First-principles data

the aqueous [Te(OH)6]/[TeO3]²⁻ couple, [Te(OH)6] + 2 e⁻ ⇌ [TeO3]²⁻ + 3 H2O was studied in ωB97M-V/C-PCM//B3LYP-D4 with no outer waters and a literature proton hydration energy (remark: the same calculation in ωB97M-V/SMD missed its lab check), where its standard reduction potential vs SHE equals 0.01 V. C at a subsurface interstitial site of Si-terminated ZrSi2(021) (axes c < a < b, 1.6 C atoms/nm², most stable site within 2.58 Å below the surface) was studied in rev-vdW-DF2 (remark: a host atom moved far off its site), where its vibrational frequency of C in the fixed host (lowest of three modes) equals 289 cm⁻¹, its vibrational frequency of C in the fixed host (middle of three modes) equals 383 cm⁻¹ and its vibrational frequency of C in the fixed host (highest of three modes) equals 727 cm⁻¹. Dissolved Ga in NbAl3 (I4/mmm) (rich limits set by the pure elements or spontaneous vacancies, ignoring other compounds) was studied in optB86b-vdW on r2SCAN geometries (remark: the same calculation in r2SCAN missed its lab check), where its equilibrium activation energy of diffusion by Al vacancies, from its most stable site (Nb-rich) equals 2.54 eV and its equilibrium activation energy of diffusion by Al vacancies, from its most stable site (Al-rich) equals 3.10 eV. SiH2(NHtBu)2 adsorbed on bare Si0.5Ge0.5(100), with buckled dimers (p(2×2)) (molecular adsorbate, areal density 0.41 nm⁻²) was studied in r2SCAN+rVV10 (remark: this method missed its lab check; one random arrangement of the alloy; at best metastable, as a reacted form is lower in r2SCAN+rVV10), where its adsorption energy (negative if bound) equals -1.60 eV. Ru(Me-amd)(CO)2 adsorbed on Al/Ru-terminated RuAl(110) (Me-amd: N,N'-dimethylacetamidinate) was studied in rev-vdW-DF2, where its net Bader charge on the adsorbate equals -1.28 e, its work function change on adsorption (one adsorbate per 1.77 nm²) equals -0.28 eV and its highest harmonic wavenumber of the adsorbate equals 3035 cm-1. Within r2SCAN, C at an interstitial site in m-O2Zr (total magnetization (μB): 0 for q = +4, 1 for q = +3, metastable minimum for q = +4) (remark: one charge is never the lowest (negative U); such values missed their lab check) is found to have a relaxation energy (charge +4, from the geometry of charge +3) of 2.03 eV, a Huang Rhys factor (charge +4, from the geometry of charge +3) of 42, an effective phonon energy (charge +4, along the +4/+3 configuration coordinate) of 45 meV, a relaxation energy (charge +3, from the geometry of charge +4) of 1.63 eV, a Huang Rhys factor (charge +3, from the geometry of charge +4) of 29 and an effective phonon energy (charge +3, along the +4/+3 configuration coordinate) of 52 meV. Within PBE0-D3(BJ)//ωB97X-D3(BJ), the reactant complex of the gas-phase protolysis Ir(acac)3 + CH3OH → Ir(CH3O)(acac)2 + Hacac (singlet; Hacac: acetylacetone (enol), acac: acetylacetonate) (remark: not checked against measurements) is found to have an enthalpy at 298 K relative to the separated reactants of -35.8 kJ/mol. the gas-phase reaction NiBr2 + NH3 → NiBr(NH2) + HBr was studied in CCSD(T)//PBE0-D3(BJ) (remark: not checked against measurements; the program warned about an electronic state), where its reaction enthalpy at 298 K equals 91.5 kJ/mol. Substitutional Mg on the B site next to a vacant N site in cubic BN (charge +1, spin 1/2, about C3v symmetry, nucleus: B with 4 N at 1.54 to 1.61 Å, 2.36 Å from the atom with the most spin, mean of 3 alike) was studied in PBEsol on HSE06 geometries, where its isotropic ¹¹B hyperfine coupling a equals 3.22 MHz, its axial ¹¹B hyperfine coupling b (A∥ = a + 2b) equals 0.85 MHz, its quadrupole coupling eQVzz/h of ¹¹B equals 0.77 MHz and its net spin on the atom (in its Voronoi cell) equals 0.006 electrons. Within PBE0-D3(BJ)//ωB97X-D3(BJ), the gas-phase protolysis RuCp2 + CH3C(O)OH → Ru(CH3C(O)O)Cp + CpH (remark: the same calculation in ωB97M-V missed its lab check on activation energies; the saddle lies below the separated products) is found to have an activation enthalpy at 298 K (from separated reactants, singlet path) of 196.0 kJ/mol. Within r2SCAN, Si on Zr's site in amorphous Cu50Zr50 (mean over sites) (remark: a learned potential made the glass) is found to have a Bader charge of Si of -0.76 e, a Bader volume of Si of 19.8 Å³, a magnetic moment of Si of 0 μB and a distance from Si to its nearest atom of 2.46 Å. Within rev-vdW-DF2, solid Os2(C5Me5)2H4 (molecular crystal, space group P2/c, 2 formula units per primitive cell) is found to have a mean Os-C bond length of 2.203 Å, a mean bridged Os-Os distance of 2.465 Å, a shortest intermolecular C-H contact of 2.61 Å, a shortest intermolecular H-H contact of 2.15 Å, a shortest intermolecular C-C contact of 3.45 Å and a shortest intermolecular Os-C contact of 4.23 Å. Within B3LYP-D4/C-PCM, Ga-N bond breaking by HCl(aq) in GaN modeled as a GaF2(H2O)-NHGa(OH)2(H2O) cluster (explicit solvation by 3 extra waters, 1 molar etchant in preassociated form, bond from metal to entering group formed first) (remark: this method missed its lab check; the metal has fewer neighbors than in many solids, so may react far more easily than its film; the metal may hold too few waters; ωB97M-V's barriers on metals are below measured ones; forms with a further bridge, which can be much lower, were left out) is found to have a Gibbs energy rise at 25 °C (between the two points that set ωB97M-V's barrier) of 56.4 kJ/mol. The reaction AsH2C(CH3)3(g) → AsHC(CH3)3* + H* (dissociative adsorption) at the two atoms of one dimer (bare As and bare As) on clean InAs(001)-β2(2×4) (the dimer is a top one, 2.96 nm² cell) was studied in rev-vdW-DF2//r2SCAN+rVV10 (remark: not checked against measurements), where its reaction energy (from the separated reactants to the product) equals -0.23 eV and its reaction energy (from the separated reactants to the product, at the best site found) equals -0.79 eV. V_O + 2 H near the a-SiO2/a-InGaZnO4 interface (at a depth of 6.3 Å in amorphous InGaZnO4 from interface 2) was studied in HISS (remark: one site in one model; the glass itself may hold the carrier; the passivant doesn't stay bonded at the defect; includes a wider rearrangement of the stack; an unsure charge correction; its depth differs with its charge; the same calculation in HSE06 missed its lab check), where its transition level above valence band of amorphous InGaZnO4 (+4/+2) equals 3.24 eV. Within optB88-vdW//rev-vdW-DF2, adsorbed CH3I on Sc–Si-terminated ScSi(010) (lattice constants ordered c < a < b) (remark: the same calculation in rev-vdW-DF2 missed its lab check) is found to have an adsorption energy (negative if bound) of -0.96 eV and a formation energy (against CH4(g), HI(g) and H2(g)) of -0.33 eV. Within PBEsol, the band of the C-C stretch of CH bonded to two C (mixed with the bend of CH bonded to two C and Ru; C-C stretch of CH bonded to two C and Ru; one mode per cell) at the reacting site before the step C5H5* + H* → CpH (earlier: CpH dissociates at a bond to H) on bare Ru(0001) (1.0 nm² cell) (remark: such values missed their lab check in r2SCAN+rVV10) is found to have a harmonic wavenumber of 1277 cm-1. An O atom (bonded to 2 In and 1 Ga; 2.74 Å from the defect) at an O vacancy holding one H (charge +1; as H on metal; the missing O was bonded to 2 In and 1 Ga; nearest metals In at 1.9 Å, In at 2.1 Å, Ga at 2.8 Å, Zn at 3.3 Å and Ga at 3.4 Å) in amorphous In-Ga-Zn oxide (In:Ga:Zn = 1:3:2) was studied in r2SCAN (remark: such values missed their lab check; a learned potential made the glass), where its quadrupole coupling C_Q of ¹⁷O equals 2.98 MHz and its field-gradient asymmetry η equals 0.80. Within B3LYP-D4/C-PCM, the transition state in the aqueous cleavage of the Ti-N bond of Ti(NH2)3-NHTi(NH2)3 (a cluster model of a nitrogen-rich nitride of Ti) by OH⁻ (3 further explicit waters, etchant at 1 mol/L, hydrolysis; at this point: Ti-N breaks) is found to have a magnitude of the imaginary frequency of 124 cm-1. the H interstitial near the SiO2/4H-SiC(1-100) interface (1.8 Å inside a-SiO2 from interface 2, O coordination number 1 (q = +1) and 1 (q = -1)) was studied in HISS (remark: one site in one model; involves a charge that breaks a bond of the interface's own; the H stays a proton, with its electrons on the stack's own atoms; the same calculation in HSE06 missed its lab check), where its transition level above valence band of 4H-SiC (+1/0) equals 1.12 eV and its transition level above valence band of 4H-SiC (0/-1) equals 1.98 eV. Within HSE06-D3(BJ)//r2SCAN+rVV10, the ligand transfer F* + SiHCl(CH3)2 → H* + SiFCl(CH3)2, which hands H to a top Li atom (originally bonded to 5 F) on (100) LiF surface (A = 1.18 nm² per surface cell) (remark: r2SCAN+rVV10 missed its lab check on barriers; a lower path may exist; a surface atom is also pulled from its site; the saddle may be that of another motion) is found to have an activation barrier (from the adsorbed state) of 2.80 eV, a transition-state energy (relative to the separated reactants) of 2.24 eV and a reverse barrier (from the adsorbed products) of 0.14 eV. Within DLPNO-CCSD(T)/CBS//B3LYP-D4 plus ωB97M-V/SMD solvation, the aqueous cleavage of the Si-O bond of Si(OH)3-OH by water (helped by NH4⁺) (3 further explicit waters, etchant at 1 mol/L, associative path) (remark: this method missed its lab check; in ωB97M-V/SMD it lies below a neighboring minimum, so is no barrier from that side) is found to have a Gibbs energy of the first transition state relative to the separated reactants (Si-O forms and H transfer, 25 °C) of 96.7 kJ/mol and a Gibbs energy of the second transition state relative to the separated reactants (Si-O breaks and H transfer, 25 °C) of 94.5 kJ/mol. Within PBEsol ΔSCF on HSE06 geometries, an O atom (bonded to 1 Zr at 1.91 Å and 1 Hf at 1.95 Å with an angle of 154°; 2.2 Å from the defect's centre; 0.8 Å into the orthorhombic Hf0.5Zr0.5O2 from the interface) at an O vacancy (charge +2; 3.0 Å into the orthorhombic Hf0.5Zr0.5O2 from the interface) in a stack of Hf0.5Zr0.5O2 (orthorhombic, (100) orientation) on SiO2 (amorphous) (remark: atoms' shifts narrowly missed their lab check; one small model of the interface; the alloy is an ordered stand-in) is found to have a core-level O 1s binding-energy shift (relative to the same atom without the defect) of 0.34 eV, an initial-state part of the O 1s shift (relative to the same atom without the defect) of 0.33 eV and a final-state (screening) part of the O 1s shift (relative to the same atom without the defect) of 0.01 eV. Ir(hfac)(CO)2 adsorbed on Ir(211) precovered with 5.5 O per nm² (1.82 nm² cell, hfac: hexafluoroacetylacetonate) was studied in optB88-vdW//rev-vdW-DF2 (remark: the same calculation in rev-vdW-DF2 missed its lab check on clean surfaces; the layer rearranges into a higher form than its reference, and a lower one may exist; the search may have missed a lower arrangement of the layer), where its adsorption energy (negative if bound) equals -1.63 eV.